First-principles data

| Compound | Case | Functional | S–S bond length at the defect [Å] |
|---|---|---|---|
| diamond (C) | S_C-S_C complex, charge 0, C2h but nearly D3d symmetry | RPBE at r²SCAN's lattice | 1.645 |